Simulation summary

| formula | symmetry | case | theory | γ_surf [J m⁻²] |
|---|---|---|---|---|
| SrCu₃Sn₄O₁₂ | #204 | (110) surface | r²SCAN | 1.54 |
| Li₂CdSiO₄ | #31 | (010) surface | r²SCAN | 0.56 |
| Sc2Zr3N4 | C2/m | (31-2) surface | r²SCAN | 1.47 |
| HgGa₄Sb₄Te | #8 | (11-4) surface | r2SCAN+rVV10 | 0.58 |